Simulation summary

clean W(110), WCl5 adsorbed on a full inhibitor layer of acetylacetone (enol) (bound by Hacac → C5H7O2* + ½ H2; 2.7 per nm²), 1.48 nm² cell | optB88-vdW//r2SCAN+rVV10 (remark: not checked against measurements; the adsorbed precursor is ionized, so this holds only at about one per cell) | molecular ΔE_ads (negative for binding) -1.09 eV
amorphous SiO2 with 4.1 OH per nm², 3-hexyne adsorbed, 1.45 nm² cell | r2SCAN+rVV10 (remark: not checked against measurements; one patch of a glass that a learned potential made; the slab has a lower form) | molecular ΔE_ads (negative for binding) -0.88 eV
clean Cu(111), RuO4 adsorbed on a full inhibitor layer of pyrrole (bound by pyrrole → C4H4N* + ½ H2; 4.0 per nm²), 1.48 nm² cell | optB88-vdW//r2SCAN+rVV10 (remark: not checked against measurements) | molecular ΔE_ads (negative for binding) -2.51 eV
amorphous HfO2 with 6.7 OH per nm², HfCl4 adsorbed on a full inhibitor layer of HCOOH (bound by HCOOH + OH* → CHO2* + H2O; 6.7 per nm²), less one molecule per cell,, 1.19 nm² cell | rev-vdW-DF2//r2SCAN+rVV10 (remark: not checked against measurements; one patch of a glass that a learned potential made) | molecular ΔE_ads (negative for binding) -1.08 eV
amorphous Al₂O₃ with 7.2×10¹⁴ OH/cm², phenylphosphonic acid adsorbed, 1.11 nm² cell | ωB97M-V//r2SCAN+rVV10 (remark: not checked against measurements; includes a surface proton's move; one patch of a glass that a learned potential made; the slab has a lower form) | molecular ΔE_ads (negative for binding) -2.46 eV
bare TiN(100) surface, TiCl4 adsorbed on a full inhibitor layer of aniline (bound by aniline → C6H6N* + ½ H2; 4.5 per nm²), less one molecule per cell,, 1.78 nm² cell | rev-vdW-DF2//r2SCAN+rVV10 (remark: not checked against measurements) | molecular ΔE_ads (negative for binding) -2.37 eV
a-Si₃N₄ with 4.3 NH₂/nm² and 4.3 NH/nm², RuO4 adsorbed on a full inhibitor layer of 2,2,6,6-tetramethyl-3,5-heptanedione (enol) (bound by Hthd + NH2* → C11H19O2* + NH3; 1.7 per nm²), less one molecule per cell,, 1.16 nm² cell | optB88-vdW//r2SCAN+rVV10 (remark: not checked against measurements; one patch of a glass that a learned potential made; the reference layer relaxed to a lower form; the slab has a lower form) | molecular ΔE_ads (negative for binding) -0.89 eV
clean Ru(0001), methoxo(methyl)bis(methylcyclopentadienyl)hafnium adsorbed on a full inhibitor layer of 3-hexyne (bound by hexyne → C6H9* + ½ H2; 3.2 per nm²), 1.57 nm² cell | optB88-vdW//r2SCAN+rVV10 (remark: not checked against measurements) | molecular ΔE_ads (negative for binding) -0.93 eV
native oxide of Co metal (wurtzite CoO(0001) model, 5.7 bridging OH groups per nm²), tetrakis(dimethylamido)molybdenum adsorbed, 1.40 nm² cell | optB88-vdW//r2SCAN+rVV10 (remark: not checked against measurements; an electron probably moves on adsorption; includes a rearrangement of the surface; this method nearly closes the oxide's gap) | molecular ΔE_ads (negative for binding) -2.36 eV
bare Mo(110), GaCl3 adsorbed on a full inhibitor layer of aniline (bound by aniline → C6H6N* + ½ H2; 2.6 per nm²), less one molecule per cell,, 1.54 nm² cell | optB88-vdW//r2SCAN+rVV10 (remark: not checked against measurements) | molecular ΔE_ads (negative for binding) -1.69 eV
Cu2O(100) with 5.6 bridging OH per nm² (a model of copper's native oxide), carrying the product of O-H* + MoCl5 → O-MoCl4* + HCl, H2 adsorbed, 1.43 nm² cell | optB88-vdW//r2SCAN+rVV10 (remark: not checked against measurements) | molecular ΔE_ads (negative for binding) -0.06 eV